Computed values

Task: estimate the HSE06+D3(BJ) result for ScBiSb$_{2}$Se$_{2}$Te$_{4}$ (Pm).
Answer: heat of formation -0.59 eV per atom

Task: estimate the DFT-HSE06 result for TiNbV4 (F-43m) (remark: doubtful: it includes the strain energy of another functional's geometry).
Answer: heat of formation 0.02 eV per atom

Q: What does r2SCAN+SOC give for MoSn$_{2}$ (I4/mcm)?
A: The heat of formation is 0.07 eV per atom.

Task: estimate the r2SCAN+SOC result for Pd$_{4}$GeSi (P4/mmm).
Answer: heat of formation -0.54 eV per atom

Task: estimate the DFT-HSE06 result for NaCd$_{2}$GaSe$_{4}$ (Pmn2$_{1}$).
Answer: heat of formation -0.87 eV per atom

Task: estimate the PET-MAD-S 1.6 (machine-learned potential) result for Hg2Be4S3Se3 (P3m1).
Answer: heat of formation -0.70 eV per atom

Task: estimate the DFT-HSE06 result for CdIn$_{2}$O$_{4}$ (P$\bar{4}$2m).
Answer: heat of formation -1.23 eV per atom

Q: What does AM05 give for Ru$_{2}$CoCu (R$\bar{3}$m) (remark: doubtful: it includes the strain energy of another functional's geometry)?
A: The heat of formation is 0.25 eV per atom.

Q: What does DFT-HSE06 give for Sr$_{2}$Tl$_{3}$GaP$_{4}$ (Cm)?
A: The heat of formation is -0.50 eV per atom.

Q: What does DFT-PBEsol give for löllingite (FeAs$_{2}$)?
A: The heat of formation is -0.35 eV per atom.
Measurements on it find a formation enthalpy of -44 kJ/mol, or -0.152 eV/atom (orthorhombic).

Q: What does PET-OMat-S+D3(BJ) (machine-learned potential) give for MgCd$_{2}$ZnS$_{4}$ (P$\bar{4}$2m)?
A: The heat of formation is -0.93 eV per atom.

Task: estimate the r2SCAN+rVV10 result for Y$_{3}$Ru$_{2}$Pt (P4/mmm).
Answer: heat of formation -0.68 eV per atom